CaZnTe2 (P-31m) by HSE12 → volume 28 Å³/atom
Al4GeHfO10 (Amm2), at 2.5 GPa by PET-MAD-S 1.6 (machine-learned potential) → volume 10 Å³/atom
Cu2Sc2STe3 (C2), +1.5% isotropic strain within the (100) plane by r²SCANh+SOC → volume 24 Å³/atom
In2Ga2BAs5 (I-4m2) by WC → volume 23 Å³/atom